Simulation summary

| compound | symmetry | case | method | remark | result |
|---|---|---|---|---|---|
| rhombohedral NiBr2 (nickel dibromide) | R-3m | (0001) in-plane biaxial strain of +2.4% | r2SCAN+rVV10 | - | net magnetization 0.67 Bohr magnetons per atom |
| tetragonal ordered Sn0.1Si0.9 | I-4 | at the lattice parameters of GeSi9 | r2SCAN meta-GGA | doubtful | me* 0.26 m0 |
| B8 barium monoxide | - | (0001) in-plane biaxial strain of -1% | DFT (PBE) | - | mean atomic volume 20.6 A^3/atom |
| MgZnO2 | R-3m | +1% uniaxial strain along [1-100] | DFT (PBE) | - | mean atomic volume 10.0 A^3/atom |